Calculated properties

## SrAc2S2H4 (space group I4/mmm)
SevenNet-0 (machine-learned potential) results
elastic constant C44: 34.92 GPa
Poisson's ratio (Hill average): 0.274
longitudinal speed of sound in a polycrystal: 4.315 km/s
transverse speed of sound in a polycrystal: 2.408 km/s
elastic Debye temperature: 298.2 K

## chalcopyrite CuAlSe2, +0.75% uniaxial strain parallel to [110]
r²SCAN results
computed band gap: 1.48 eV
observed: unstrained CuAlSe2 (chalcopyrite, I-42d): band gap 2.71 eV

## ordered W0.5Mo0.5Al (space group Pm)
GGA-PBEsol results
longitudinal speed of sound in a polycrystal: 5.807 km/s
transverse speed of sound in a polycrystal: 3.064 km/s
elastic Debye temperature: 413.8 K

## Sr2AgAuCu2Si4 (space group C222)
MS1 results
energy of formation: -0.30 eV/atom

## TaTiW2 (space group Fm-3m)
GGA-PBEsol results
phonon-limited resistivity at 300 K: 10.8 μΩ cm

## L12-ordered CrPt3, +0.75% (001) biaxial strain
r²SCAN+SOC results
density of states within about 0.2 eV of the Fermi level: 1.214 states/eV per atom
largest spin moment on one atom: 3.227 μB
largest orbital moment on one atom, in size: 0.151 μB
observed: unstrained CrPt3 (Pm-3m): ordered moment 2.22 μB (for Cr, 300 K, ordered alloy)

## SrPdBr6 (space group R-3m)
GGA-PBEsol results
lowest optical phonon at the zone centre (negative if imaginary): -44.99 cm⁻¹

## NaYS2 (space group R-3m)
GW (G0W0@r²SCAN) results
computed smallest direct gap: 4.775 eV

## Sr2AuAl7 (space group P-4m2)
GGA-PBEsol results
phonon-limited resistivity at 300 K: 19.1 μΩ cm

## PdPbF6 (space group R-3), (0001) biaxial strain, ε∥ = +2%, ε⊥ = 0
r²SCAN results
mean distance to the nearest neighbour: 1.987 Å
shortest distance from Pb to its first shell of neighbours: 2.458 Å
longest distance from Pb to its first shell of neighbours: 2.458 Å

## ZrTiV2S8 (space group C2/m)
rVV10 results
net moment: 0.17 μB/atom

## PtAlSi (space group F-43m)
r²SCAN results
density of states within about 0.2 eV of the Fermi level: 0.304 states/eV per atom
mean Fermi velocity: 9.891 10⁵ m/s
Drude plasma energy (mean over directions): 7.270 eV
resistivity times mean free path, ρλ (mean over directions): 10.22 10⁻¹⁶ Ω m²

## NbV2In3 (space group C2/m)
HSE results
density of states within about 0.2 eV of the Fermi level: 0.531 states/eV per atom

## ZnO (space group P6_3mc)
GGA-PBEsol results
volume: 11.8 Å³/atom

## MgPt2In (space group I4/mmm)
vdW-DF3-opt1 results
energy of formation: -0.69 eV/atom

## Lu2ScCo3C6 (space group C2)
r²SCAN+rVV10 results
energy of formation: -0.43 eV/atom

## Ti3Co (space group P63/mmc), on the lattice of Ti3Ga
LDA results
density of states within about 0.2 eV of the Fermi level: 1.832 states/eV per atom

## In3N2P (space group I-4m2)
vdW-DF-cx results
computed band gap: 0.00 eV

## Zn7Se6Te (space group R3m)
r²SCAN results
density: 5.337 g/cm³
mean distance to the nearest neighbour: 2.462 Å
lattice constant a: 4.054 Å
lattice constant c: 69.47 Å
mean distance from the Zn site to its 4 nearest neighbours: 2.483 Å

## BaScLiSSe2 (space group Cmcm), -1% (100) biaxial strain
GGA-PBEsol results
static permittivity: 17.4

## BiSBr (space group P2_1/m), -1.6% (100) biaxial strain
rVV10 results
lowest optical phonon at the zone centre (negative if imaginary): 39.08 cm⁻¹

## Ti2NbN3 (space group I4/mmm)
PET-OMAD-S (machine-learned potential) results
elastic constant C44: 103.2 GPa
Poisson's ratio (Hill average): 0.263
longitudinal speed of sound in a polycrystal: 8.312 km/s
transverse speed of sound in a polycrystal: 4.712 km/s
elastic Debye temperature: 730.5 K

## Fe3Ge (space group Pm-3m)
SevenNet-l3i5 (machine-learned potential) results
remark: without LO-TO splitting
top optical phonon: 197 cm-1

## Sr2CaMgO4 (space group Cmmm)
r²SCAN results
mean electronic relative permittivity: 3.531
long-wavelength refractive index (mean over directions): 1.879